Relaxed structures from a DFT study of interstitial H in amorphous In-Sn-Zn oxide (In:Sn:Zn = 4:1:1)

They can include metastable forms and reference structures, such as a clean host or a free molecule. Learned potentials proposed many of the starting structures, and made any amorphous part.

A periodic cell (HIn40O90Sn10Zn10, charge +1), relaxed in r2SCAN:
151
Lattice="12.619 0 0 0 12.619 0 0 0 12.619" pbc="T T T"
O 9.645 7.581 0.078
O 0.402 9.367 0.101
O 12.173 2.761 0.246
In 11.699 4.869 0.237
Zn 2.42 1.036 0.298
O 7.863 10.046 0.477
O 9.539 0.663 0.555
O 3.958 5.885 0.614
H 4.858 0.492 0.79
O 3.531 9.903 0.888
In 12.611 11.258 0.858
In 2.754 4.294 1.043
O 6.933 5.083 0.964
O 11.902 6.817 1.032
In 4.092 7.931 1.048
O 9.892 4.426 1.202
O 4.054 0.504 1.371
O 7.086 2.225 1.694
O 10.632 10.907 1.661
O 1.965 2.269 1.835
O 4.445 3.265 1.785
O 12.084 0.506 1.941
Zn 9.945 7.349 1.953
Sn 0.001 2.395 2.239
Sn 10.085 0.088 2.439
In 3.604 11.249 2.383
Sn 6.195 4.047 2.478
In 7.596 10.221 2.549
O 1.272 11.001 2.603
O 12.07 4.191 2.823
O 2.055 5.223 2.815
In 0.398 6.69 2.785
O 2.232 7.826 2.837
O 8.117 12.298 2.828
O 5.574 10.745 2.911
O 4.938 7.877 2.958
O 9.365 8.983 3.008
Sn 3.725 1.879 3.093
O 9.691 1.898 3.332
In 9.833 4.209 3.291
O 12.259 8.603 3.361
O 9.627 6.261 3.458
Sn 7.461 1.516 3.575
O 3.024 0.144 3.788
O 7.71 3.696 3.843
O 5.123 4.966 3.948
Sn 1.436 9.332 3.929
O 5.525 1.94 3.991
In 3.661 6.529 3.959
In 10.859 9.972 4.086
In 0.655 12.428 4.078
O 0.169 1.838 4.187
O 7.191 9.103 4.334
O 3.256 10.147 4.309
O 10.703 12.118 4.295
Sn 5.234 9.36 4.379
In 1.216 4.384 4.533
O 2.848 2.878 4.62
O 12.535 6.093 4.743
In 8.686 7.693 4.66
O 0.135 10.573 5.068
In 10.023 1.37 5.425
O 7.917 1.13 5.511
O 9.92 3.646 5.474
In 4.398 3.862 5.634
O 4.643 7.789 5.648
O 2.848 5.486 5.679
O 1.578 8.32 5.71
O 7.622 6.34 5.763
O 10.344 8.583 5.772
In 3.546 11.855 5.755
O 5.302 10.717 5.935
O 1.527 0.007 6.05
Zn 0.814 1.88 6.124
In 7.92 4.343 6.122
In 12.259 7.613 6.189
O 0.518 3.833 6.391
O 4.364 0.928 6.725
O 11.534 1.202 6.747
O 6.16 3.403 6.678
In 11.156 4.391 6.997
In 6.31 7.421 7.01
In 3.182 8.448 7.082
In 0.593 10.964 7.125
O 7.685 8.982 7.223
In 6.423 1.326 7.254
O 2.705 10.536 7.361
Zn 6.328 10.321 7.543
In 1.726 5.222 7.581
O 3.52 3.807 7.702
O 12.153 6.09 7.71
In 9.688 9.026 7.84
O 12.189 9.19 7.784
O 9.095 4.598 7.981
O 1.345 1.97 8.084
O 8.215 1.699 8.24
Sn 3.295 1.757 8.195
O 4.967 8.672 8.233
O 6.534 5.807 8.27
O 2.112 7.248 8.473
O 9.946 10.959 8.5
O 6.607 11.967 8.57
Sn 12.055 1.405 8.673
O 11.405 3.308 8.786
O 12.605 12.066 8.828
O 5.121 2.174 9.013
In 5.193 4.446 9
O 9.739 7.334 8.989
In 8.679 12.452 9.036
Zn 8.26 6.143 9.097
Zn 3.285 11.032 9.128
Zn 0.749 8.574 9.209
In 9.355 3.057 9.396
O 1.639 4.721 9.599
Zn 11.246 6.239 9.559
O 3.111 0.37 9.674
O 10.329 1.079 9.791
Zn 11.358 10.924 9.904
O 1.536 10.245 9.954
O 4.389 6.112 10.174
In 4.956 8.328 10.329
O 6.933 9.335 10.318
Zn 1.294 12.379 10.382
O 0.254 1.52 10.586
O 0.01 7.324 10.595
O 4.344 10.446 10.609
In 2.251 6.37 10.679
In 6.263 11.299 10.738
In 1.123 3.312 10.943
O 5.753 3.799 10.995
O 10.621 5.062 11.044
O 7.655 6.178 11.023
O 10.492 9.549 11.049
In 4.731 1.999 11.052
O 8.192 12.173 11.09
O 8.753 2.849 11.401
O 3.067 8.032 11.535
O 11.459 11.909 11.717
In 11.018 1.34 11.797
In 2.352 9.966 11.844
O 5.817 0.512 11.946
O 2.911 2.609 11.861
In 7.826 8.257 11.851
In 5.629 5.655 11.965
Sn 11.553 8.182 12.081
In 8.692 4.846 12.236
O 1.219 4.946 12.304
O 5.78 7.788 12.31
In 9.552 11.028 12.341
O 1.659 12.042 12.321
In 7.688 1.371 12.47

A periodic cell (HIn40O90Sn10Zn10, charge +1), relaxed in HSE06:
151
Lattice="12.619 0 0 0 12.619 0 0 0 12.619" pbc="T T T"
O 9.665 7.618 0.098
O 0.398 9.367 0.117
In 11.695 4.861 0.213
Zn 2.429 1.027 0.296
O 12.143 2.754 0.282
O 7.894 10.022 0.508
O 9.557 0.671 0.551
O 3.918 5.901 0.57
H 4.857 0.5 0.787
O 3.518 9.885 0.892
In 12.61 11.253 0.875
O 6.901 5.051 0.962
O 11.927 6.8 1.024
In 4.107 7.931 1.04
In 2.737 4.314 1.052
O 9.901 4.465 1.211
O 4.061 0.493 1.369
O 10.628 10.916 1.64
O 7.095 2.222 1.681
O 1.954 2.26 1.833
O 4.423 3.275 1.765
O 12.064 0.493 1.946
Zn 9.94 7.368 1.972
Sn 12.611 2.366 2.253
Sn 10.076 0.073 2.443
In 3.638 11.235 2.378
Sn 6.182 4.014 2.479
In 7.615 10.225 2.566
O 1.316 11.009 2.596
O 2.026 5.242 2.798
In 0.399 6.743 2.784
O 8.093 12.315 2.789
O 12.058 4.123 2.904
O 2.223 7.837 2.883
O 5.584 10.71 2.905
O 4.907 7.869 2.958
Sn 3.724 1.894 3.076
O 9.381 9.005 3.053
O 9.688 1.883 3.339
In 9.832 4.215 3.296
O 12.269 8.658 3.363
O 9.622 6.265 3.468
Sn 7.478 1.527 3.56
O 3.081 0.146 3.79
O 7.717 3.699 3.819
O 5.539 1.989 3.921
O 5.107 4.962 3.926
Sn 1.441 9.353 3.947
In 3.65 6.525 3.957
In 10.865 9.988 4.137
In 0.822 12.437 4.078
O 0.2 1.768 4.183
O 7.178 9.058 4.304
O 3.266 10.157 4.311
O 10.565 12.081 4.315
Sn 5.234 9.34 4.371
In 1.196 4.41 4.516
O 2.854 2.903 4.585
O 12.556 6.14 4.726
In 8.696 7.693 4.672
O 0.156 10.642 5.056
In 10.002 1.335 5.422
O 7.9 1.137 5.496
O 9.9 3.647 5.485
In 4.39 3.874 5.615
O 2.836 5.489 5.667
O 4.641 7.789 5.652
O 1.561 8.37 5.732
O 7.635 6.345 5.777
O 10.354 8.579 5.793
In 3.587 11.84 5.776
O 5.321 10.698 5.917
O 1.59 0.016 6.082
Zn 0.776 1.881 6.127
In 7.922 4.353 6.124
In 12.267 7.613 6.208
O 0.502 3.849 6.366
O 6.161 3.404 6.634
O 4.391 0.921 6.733
O 11.506 1.231 6.757
In 11.139 4.37 7.006
In 6.309 7.419 7.01
In 3.186 8.441 7.084
In 0.628 10.965 7.121
O 7.681 8.973 7.213
In 6.43 1.357 7.26
O 2.727 10.52 7.363
Zn 6.336 10.321 7.536
In 1.713 5.208 7.569
O 3.52 3.804 7.678
O 12.137 6.072 7.695
In 9.667 9.021 7.842
O 12.213 9.208 7.78
O 9.074 4.571 7.999
O 1.34 1.997 8.084
Sn 3.288 1.75 8.171
O 4.967 8.658 8.236
O 8.212 1.669 8.257
O 6.516 5.803 8.262
O 2.104 7.235 8.45
O 9.924 10.942 8.514
O 6.621 11.95 8.59
Sn 12.051 1.408 8.678
O 11.385 3.296 8.784
O 12.6 12.077 8.808
O 5.092 2.191 9.005
In 5.153 4.476 8.994
O 9.72 7.328 8.966
Zn 8.244 6.124 9.115
Zn 3.285 11.029 9.139
In 8.681 12.441 9.062
Zn 0.754 8.574 9.212
In 9.344 3.036 9.406
O 3.085 0.359 9.621
O 1.672 4.728 9.59
Zn 11.226 6.251 9.565
O 10.336 1.084 9.819
Zn 11.361 10.917 9.892
O 1.535 10.251 9.967
O 4.394 6.144 10.168
In 4.962 8.343 10.335
O 6.929 9.329 10.357
Zn 1.29 12.378 10.378
O 0.26 1.541 10.583
O 12.616 7.329 10.601
O 4.359 10.449 10.615
In 2.273 6.378 10.657
In 6.268 11.299 10.727
In 1.174 3.305 10.916
In 4.763 2.023 11.043
O 5.704 3.841 10.964
O 10.602 5.062 11.054
O 7.663 6.184 11.057
O 10.514 9.546 11.062
O 8.197 12.147 11.106
O 8.662 2.87 11.377
O 3.059 8.046 11.508
O 11.475 11.893 11.717
In 11.066 1.305 11.818
O 2.928 2.573 11.832
O 5.834 0.533 11.922
In 7.823 8.252 11.881
In 2.339 9.963 11.854
In 5.622 5.662 11.969
Sn 11.561 8.183 12.093
In 8.676 4.824 12.253
O 1.214 4.903 12.289
O 5.777 7.78 12.317
In 9.564 11.008 12.343
O 1.65 12.035 12.324
In 7.707 1.352 12.479

A periodic cell (HIn40O90Sn10Zn10, charge -1), relaxed in r2SCAN:
151
Lattice="12.619 0 0 0 12.619 0 0 0 12.619" pbc="T T T"
In 11.619 4.83 0.103
O 9.682 7.703 0.124
O 0.411 9.407 0.126
Zn 2.617 1.01 0.241
O 3.676 5.843 0.237
O 11.8 2.751 0.437
O 7.854 10.015 0.513
O 9.395 0.53 0.627
O 3.502 9.907 0.885
In 12.616 11.313 0.866
In 2.664 4.215 1.019
O 6.802 5.027 0.961
O 11.97 6.746 0.954
In 3.976 7.905 0.995
O 9.822 4.766 1.26
O 4.017 0.585 1.483
O 10.641 10.886 1.725
O 1.868 2.293 1.775
O 4.393 3.346 1.839
O 7.17 2.209 1.889
Zn 9.899 7.141 1.914
O 12.046 0.47 2.021
Sn 12.545 2.376 2.275
In 3.67 11.333 2.311
Sn 10.046 0.06 2.5
Sn 6.186 3.984 2.548
In 7.629 10.194 2.585
O 1.304 11.044 2.575
O 2.219 7.809 2.733
O 2.041 5.22 2.783
In 0.367 6.676 2.769
O 12.043 4.167 2.939
O 4.895 7.794 2.869
O 5.598 10.693 2.852
Sn 3.696 1.84 3.044
O 9.367 8.958 3.031
O 8.092 12.273 2.987
In 9.841 4.209 3.337
O 12.283 8.622 3.308
O 9.719 1.906 3.371
O 9.731 6.265 3.557
Sn 7.452 1.508 3.729
Sn 1.466 9.351 3.828
O 3.017 0.128 3.906
O 7.732 3.739 3.947
In 3.633 6.489 3.941
O 5.149 4.974 3.994
In 10.891 9.984 4.041
O 5.488 2.047 4.05
In 0.787 12.463 4.108
O 0.141 1.814 4.238
O 3.28 10.141 4.232
O 7.143 9.002 4.309
Sn 5.199 9.315 4.284
O 10.623 12.098 4.373
In 1.196 4.362 4.516
O 2.809 2.864 4.561
O 12.569 6.104 4.745
In 8.743 7.717 4.686
O 0.2 10.626 5.04
In 10.087 1.372 5.441
O 9.948 3.636 5.53
O 7.949 1.194 5.645
In 4.399 3.765 5.589
O 2.846 5.451 5.646
O 4.65 7.76 5.573
O 1.608 8.308 5.582
O 7.679 6.349 5.767
O 10.409 8.61 5.762
O 5.311 10.699 5.848
In 3.573 11.854 5.781
O 1.542 0.094 6.19
Zn 0.799 1.91 6.209
In 7.941 4.356 6.168
In 12.317 7.624 6.182
O 0.542 3.833 6.414
O 4.385 0.953 6.739
O 11.551 1.254 6.823
O 6.145 3.47 6.788
In 6.353 7.487 6.935
In 11.171 4.391 7.042
In 3.197 8.445 6.981
In 0.579 10.979 7.137
O 7.755 9.033 7.15
O 2.681 10.5 7.273
In 6.402 1.365 7.412
Zn 6.37 10.352 7.427
O 3.516 3.764 7.645
In 1.769 5.262 7.565
O 12.147 6.103 7.71
In 9.747 9.059 7.824
O 12.223 9.179 7.772
O 9.093 4.62 8.029
O 4.99 8.722 8.132
Sn 3.28 1.703 8.24
O 1.342 2.155 8.348
O 6.55 5.952 8.271
O 2.102 7.282 8.313
O 8.156 1.77 8.419
O 9.993 10.997 8.468
O 6.652 11.959 8.491
Sn 12.039 1.425 8.759
O 11.425 3.34 8.841
In 5.201 4.5 8.813
O 12.594 12.092 8.847
O 9.739 7.37 8.978
O 5.046 2.126 9.098
Zn 8.252 6.194 9.148
Zn 3.22 10.921 9.072
In 8.701 12.469 9.052
Zn 0.784 8.481 9.215
O 2.967 0.193 9.503
In 9.378 3.135 9.506
O 1.73 4.831 9.589
Zn 11.216 6.258 9.561
O 10.315 1.096 9.798
O 1.465 10.197 9.931
Zn 11.375 10.943 9.929
O 4.37 6.178 10.073
In 4.928 8.293 10.239
O 6.913 9.247 10.31
Zn 1.256 12.395 10.403
O 4.308 10.35 10.528
O 12.606 7.274 10.624
In 6.259 11.222 10.644
O 0.172 1.534 10.72
In 1.284 3.218 10.685
O 5.964 4.008 10.681
In 2.333 6.255 10.936
O 10.464 4.991 10.956
O 10.546 9.559 11.033
O 8.257 12.033 11.049
O 7.697 6.215 11.1
In 5.032 2.174 11.197
O 8.858 2.714 11.536
O 3.007 8.071 11.516
O 5.821 0.307 11.706
O 3.025 2.587 11.746
In 2.359 10.017 11.813
O 11.421 11.946 11.767
In 10.836 1.356 11.854
In 5.601 5.668 11.875
In 7.78 8.241 11.916
Sn 11.586 8.207 12.106
O 1.108 4.721 12.227
In 8.553 4.711 12.274
O 5.71 7.75 12.318
O 1.674 12.063 12.3
In 9.553 10.972 12.366
H 6.208 2.615 12.541
In 7.528 1.239 12.574

A periodic cell (HIn40O90Sn10Zn10, charge -1), relaxed in HSE06:
151
Lattice="12.619 0 0 0 12.619 0 0 0 12.619" pbc="T T T"
O 9.687 7.697 0.132
O 0.384 9.419 0.133
In 11.643 4.84 0.155
O 3.704 5.842 0.25
Zn 2.609 1 0.26
O 11.892 2.748 0.393
O 7.885 9.991 0.535
O 9.392 0.571 0.608
O 3.482 9.899 0.894
In 12.596 11.323 0.869
O 6.825 5.014 0.955
O 11.966 6.766 0.983
In 4.006 7.914 0.985
In 2.688 4.231 1.06
O 9.852 4.635 1.261
O 4.007 0.573 1.498
O 10.616 10.912 1.683
O 1.88 2.304 1.787
O 4.406 3.338 1.843
O 7.159 2.217 1.891
O 12.007 0.487 1.993
Zn 9.93 7.313 1.97
Sn 12.56 2.36 2.268
In 3.681 11.324 2.314
Sn 10.029 0.063 2.485
Sn 6.197 3.986 2.538
In 7.628 10.21 2.588
O 1.299 11.059 2.582
O 2.038 5.244 2.789
In 0.383 6.724 2.775
O 2.21 7.826 2.772
O 5.594 10.668 2.844
O 4.869 7.79 2.871
Sn 3.717 1.836 3.049
O 12.047 4.122 2.964
O 8.075 12.287 2.957
O 9.384 9.007 3.082
In 9.838 4.228 3.337
O 12.275 8.663 3.31
O 9.698 1.892 3.381
O 9.68 6.283 3.52
Sn 7.457 1.517 3.719
Sn 1.459 9.368 3.843
O 3.058 0.125 3.917
O 7.729 3.744 3.935
In 3.63 6.488 3.944
O 5.498 2.033 4.041
O 5.143 4.969 3.974
In 10.9 10 4.112
In 0.856 12.457 4.12
O 0.171 1.769 4.216
O 3.278 10.141 4.227
O 7.131 8.97 4.261
Sn 5.194 9.304 4.276
O 10.561 12.082 4.361
O 2.823 2.88 4.542
In 1.196 4.388 4.513
O 12.574 6.135 4.726
In 8.733 7.716 4.7
O 0.195 10.648 5.048
In 10.065 1.356 5.431
O 9.932 3.653 5.526
O 7.943 1.19 5.625
In 4.394 3.781 5.578
O 2.845 5.451 5.644
O 4.646 7.766 5.574
O 1.594 8.341 5.596
O 7.68 6.348 5.781
O 10.408 8.591 5.782
O 5.313 10.68 5.83
In 3.588 11.839 5.789
O 1.562 0.066 6.181
Zn 0.784 1.905 6.188
In 7.926 4.354 6.154
In 12.329 7.615 6.204
O 0.529 3.857 6.394
O 4.382 0.927 6.762
O 11.526 1.276 6.807
O 6.138 3.456 6.757
In 6.338 7.474 6.937
In 11.157 4.378 7.039
In 3.193 8.435 6.984
O 7.741 9.011 7.127
In 0.608 10.968 7.141
O 2.702 10.489 7.287
In 6.384 1.366 7.411
Zn 6.362 10.34 7.419
O 3.517 3.768 7.646
In 1.757 5.233 7.583
O 12.127 6.085 7.705
In 9.719 9.037 7.821
O 12.25 9.179 7.766
O 9.061 4.583 8.032
O 4.985 8.7 8.135
Sn 3.271 1.699 8.236
O 1.335 2.118 8.245
O 6.526 5.933 8.256
O 2.092 7.254 8.282
O 8.143 1.715 8.403
O 9.972 10.964 8.461
O 6.651 11.937 8.495
Sn 12.046 1.427 8.736
O 11.391 3.325 8.823
In 5.163 4.519 8.82
O 12.585 12.092 8.828
O 9.717 7.356 8.96
In 8.697 12.436 9.049
O 5.031 2.12 9.089
Zn 8.236 6.164 9.14
Zn 3.217 10.934 9.097
Zn 0.798 8.475 9.218
O 2.95 0.209 9.504
In 9.353 3.075 9.46
O 1.757 4.802 9.621
Zn 11.207 6.269 9.577
O 10.325 1.077 9.781
O 1.476 10.197 9.948
Zn 11.354 10.952 9.921
O 4.383 6.212 10.085
In 4.936 8.308 10.249
O 6.908 9.246 10.338
Zn 1.241 12.394 10.405
O 4.323 10.349 10.538
O 12.591 7.301 10.627
In 6.263 11.228 10.642
O 0.186 1.561 10.671
O 5.876 4.014 10.678
In 1.28 3.237 10.776
O 10.517 5.046 11.022
In 2.384 6.234 10.959
O 8.262 12.005 11.033
O 7.706 6.203 11.108
O 10.545 9.57 11.057
In 5.022 2.162 11.185
O 8.874 2.745 11.491
O 3.002 8.067 11.531
O 5.857 0.326 11.692
In 10.85 1.371 11.842
O 3.028 2.562 11.752
In 2.332 10.002 11.834
O 11.422 11.969 11.756
In 5.628 5.665 11.887
In 7.788 8.24 11.923
Sn 11.579 8.209 12.105
In 8.616 4.736 12.274
O 1.145 4.751 12.268
O 5.725 7.741 12.323
O 1.657 12.056 12.306
In 9.551 10.988 12.361
H 6.242 2.645 12.496
In 7.537 1.287 12.572

A periodic cell (HIn40O90Sn10Zn10, charge +1), relaxed in r2SCAN:
151
Lattice="12.619 0 0 0 12.619 0 0 0 12.619" pbc="T T T"
In 11.59 4.856 0.145
O 9.647 7.642 0.094
O 0.436 9.351 0.11
O 12.038 2.779 0.321
O 3.629 5.931 0.301
Zn 2.521 1.018 0.367
O 9.53 0.602 0.544
O 7.886 10.043 0.497
O 3.498 9.942 0.911
In 0.026 11.237 0.889
In 2.627 4.276 1.034
O 6.777 5.025 1.009
O 11.889 6.777 1.003
In 3.979 7.947 1.051
O 9.829 4.514 1.228
H 5.941 1.386 1.445
O 4.082 0.654 1.482
O 6.823 1.822 1.518
O 10.649 10.884 1.666
O 4.357 3.406 1.842
O 12.05 0.511 1.906
O 1.88 2.325 1.853
Zn 9.923 7.362 1.959
Sn 12.539 2.4 2.277
In 3.691 11.375 2.332
Sn 10.086 0.057 2.448
Sn 6.051 4.126 2.616
In 7.622 10.212 2.566
O 1.287 11.051 2.609
O 2.016 5.25 2.815
In 0.354 6.705 2.777
O 2.212 7.836 2.763
O 12.01 4.177 2.933
O 4.889 7.823 2.923
O 5.605 10.728 2.885
O 8.127 12.285 2.886
Sn 3.651 1.887 3.078
O 9.382 9.004 3.055
O 9.681 1.884 3.323
In 9.805 4.245 3.333
O 12.276 8.648 3.309
O 9.617 6.293 3.475
Sn 7.452 1.498 3.587
O 7.717 3.584 3.569
O 3.012 0.151 3.884
O 5.527 2.098 3.881
Sn 1.462 9.362 3.871
In 3.574 6.579 4.018
O 5.109 5.077 4.081
In 10.892 9.983 4.117
In 0.721 12.443 4.122
O 0.127 1.809 4.219
O 7.164 9.042 4.305
Sn 5.216 9.337 4.325
O 3.282 10.159 4.254
O 10.7 12.118 4.319
In 1.183 4.401 4.537
O 2.827 2.901 4.624
O 12.521 6.125 4.746
In 8.712 7.716 4.71
O 0.18 10.582 5.08
In 10.012 1.386 5.426
O 7.904 1.108 5.519
O 9.819 3.681 5.536
O 4.651 7.785 5.628
O 1.627 8.306 5.63
In 4.373 3.867 5.663
O 2.804 5.495 5.699
O 7.626 6.328 5.754
O 10.395 8.59 5.795
In 3.563 11.848 5.766
O 5.316 10.703 5.884
O 1.524 0.042 6.134
Zn 0.805 1.898 6.164
In 12.319 7.62 6.215
O 0.531 3.842 6.407
In 7.921 4.433 6.465
O 6.179 3.363 6.625
O 4.404 0.924 6.721
O 11.493 1.325 6.799
In 11.183 4.354 7.021
In 6.328 7.411 7.01
In 3.205 8.45 7.056
In 0.61 10.957 7.148
O 7.742 8.963 7.173
In 6.473 1.341 7.304
O 2.723 10.527 7.337
Zn 6.417 10.338 7.414
In 1.738 5.26 7.616
O 3.545 3.813 7.69
O 12.161 6.081 7.724
O 12.239 9.176 7.813
In 9.732 9.044 7.855
O 9.221 4.668 8.125
Sn 3.321 1.753 8.178
O 1.371 2.039 8.161
O 6.633 5.693 8.206
O 5.015 8.65 8.195
O 8.282 1.801 8.288
O 2.126 7.272 8.413
O 10.023 10.991 8.461
O 6.72 11.969 8.469
Sn 12.079 1.423 8.716
O 0.006 12.096 8.829
O 11.531 3.351 8.866
O 5.133 2.184 9.015
In 5.178 4.452 9.028
O 9.729 7.376 9.031
In 8.783 12.515 8.987
Zn 3.275 11.031 9.104
Zn 8.261 6.192 9.219
Zn 0.808 8.516 9.251
Zn 11.22 6.242 9.55
In 9.483 3.148 9.553
O 1.827 4.76 9.632
O 3.127 0.363 9.651
O 10.366 1.137 9.876
O 1.514 10.264 9.943
Zn 11.436 10.886 9.89
O 4.45 6.176 10.127
In 4.947 8.332 10.306
O 6.932 9.263 10.327
Zn 1.33 12.398 10.395
O 4.362 10.441 10.547
O 0.285 1.502 10.641
O 0.003 7.263 10.616
In 6.303 11.26 10.586
In 1.165 3.299 10.835
In 2.338 6.307 10.898
O 5.646 3.814 11.023
O 10.462 4.977 10.966
O 10.548 9.522 11.004
O 8.289 12.047 11.002
In 4.704 1.96 11.068
O 7.594 6.177 11.097
O 8.603 2.86 11.428
O 3.055 8.117 11.464
O 5.891 0.442 11.663
O 11.513 11.842 11.724
In 2.375 10.034 11.831
In 11.118 1.246 11.884
O 2.892 2.603 11.871
In 7.763 8.244 11.934
In 5.539 5.659 11.985
Sn 11.579 8.18 12.087
In 7.735 1.178 12.26
In 8.54 4.782 12.313
O 1.09 4.871 12.261
In 9.603 10.946 12.33
O 1.679 12.068 12.334
O 5.714 7.77 12.374

A periodic cell (HIn40O90Sn10Zn10, charge +1), relaxed in HSE06:
151
Lattice="12.619 0 0 0 12.619 0 0 0 12.619" pbc="T T T"
In 11.599 4.85 0.134
O 9.662 7.664 0.112
O 0.422 9.358 0.124
O 3.627 5.933 0.297
Zn 2.533 1.009 0.36
O 12.015 2.775 0.354
O 9.541 0.613 0.546
O 7.914 10.023 0.525
O 3.487 9.929 0.91
In 0.022 11.241 0.902
O 6.761 4.983 1
O 11.916 6.765 0.997
In 4 7.951 1.042
In 2.62 4.288 1.053
O 9.846 4.542 1.233
H 5.954 1.368 1.438
O 4.072 0.637 1.494
O 6.829 1.806 1.499
O 10.645 10.896 1.649
O 1.875 2.323 1.848
O 4.343 3.402 1.826
O 12.031 0.505 1.909
Zn 9.917 7.379 1.977
Sn 12.541 2.375 2.291
In 3.714 11.359 2.329
Sn 10.08 0.047 2.453
Sn 6.04 4.094 2.609
In 7.636 10.216 2.581
O 1.319 11.062 2.607
O 1.99 5.266 2.804
In 0.364 6.757 2.774
O 2.211 7.848 2.801
O 4.87 7.818 2.92
O 5.609 10.695 2.872
O 8.11 12.298 2.859
O 11.998 4.113 3.001
Sn 3.658 1.889 3.064
O 9.395 9.023 3.092
O 9.682 1.865 3.34
In 9.806 4.25 3.335
O 12.286 8.695 3.312
O 7.729 3.573 3.516
O 9.598 6.293 3.482
Sn 7.47 1.505 3.572
O 5.546 2.119 3.823
O 3.071 0.151 3.9
Sn 1.468 9.38 3.887
In 3.576 6.576 4.012
O 5.1 5.065 4.054
In 0.85 12.445 4.132
O 0.165 1.748 4.212
In 10.898 9.994 4.158
O 7.155 9.013 4.28
Sn 5.217 9.323 4.315
O 3.291 10.164 4.255
O 10.591 12.085 4.335
In 1.172 4.428 4.527
O 2.844 2.923 4.591
O 12.539 6.165 4.725
In 8.715 7.718 4.716
O 0.194 10.636 5.075
In 9.989 1.353 5.43
O 7.888 1.112 5.505
O 9.793 3.691 5.55
O 4.649 7.791 5.624
O 1.607 8.349 5.645
In 4.364 3.885 5.652
O 2.798 5.5 5.685
O 7.633 6.348 5.781
O 10.399 8.586 5.81
In 3.598 11.837 5.783
O 5.333 10.691 5.864
O 1.576 0.048 6.162
Zn 0.772 1.898 6.163
In 12.325 7.621 6.228
O 0.518 3.857 6.386
In 7.911 4.458 6.484
O 6.181 3.371 6.589
O 4.424 0.917 6.732
O 11.472 1.328 6.798
In 11.164 4.343 7.018
In 6.323 7.425 7.018
In 3.204 8.441 7.05
In 0.64 10.958 7.148
O 7.739 8.966 7.171
In 6.475 1.368 7.306
O 2.742 10.513 7.336
Zn 6.452 10.37 7.383
In 1.724 5.253 7.609
O 3.54 3.816 7.673
O 12.138 6.069 7.705
O 12.257 9.191 7.806
In 9.719 9.04 7.855
O 9.189 4.65 8.148
Sn 3.311 1.747 8.156
O 1.364 2.058 8.155
O 6.605 5.703 8.207
O 4.998 8.616 8.202
O 8.275 1.772 8.301
O 2.106 7.259 8.367
O 9.998 10.976 8.479
O 6.728 11.969 8.481
Sn 12.072 1.425 8.714
O 11.493 3.335 8.838
O 0 12.107 8.814
O 5.103 2.204 9
In 5.143 4.48 9.021
O 9.71 7.375 9.014
In 8.78 12.505 9.011
Zn 3.267 11.026 9.115
Zn 8.246 6.18 9.24
Zn 0.812 8.504 9.25
O 3.102 0.355 9.603
In 9.468 3.127 9.553
O 1.832 4.775 9.631
Zn 11.202 6.25 9.553
O 10.37 1.137 9.89
Zn 11.431 10.889 9.889
O 1.512 10.263 9.953
O 4.448 6.191 10.14
In 4.945 8.342 10.312
O 6.92 9.263 10.365
Zn 1.321 12.403 10.394
O 4.373 10.438 10.548
O 0.281 1.531 10.631
O 12.597 7.273 10.623
In 6.3 11.262 10.58
In 1.222 3.288 10.819
In 2.368 6.288 10.923
In 4.74 1.984 11.048
O 5.62 3.845 10.991
O 10.466 4.968 10.979
O 10.558 9.53 11.029
O 8.287 12.033 11.017
O 7.611 6.179 11.132
O 8.558 2.867 11.41
O 3.045 8.117 11.453
O 5.91 0.462 11.629
O 11.52 11.847 11.728
O 2.92 2.567 11.842
In 2.352 10.022 11.841
In 11.14 1.239 11.897
In 5.549 5.661 11.989
In 7.764 8.245 11.956
Sn 11.579 8.182 12.098
In 7.751 1.168 12.262
O 1.107 4.834 12.254
In 8.545 4.764 12.327
In 9.61 10.944 12.337
O 1.671 12.059 12.333
O 5.716 7.758 12.379
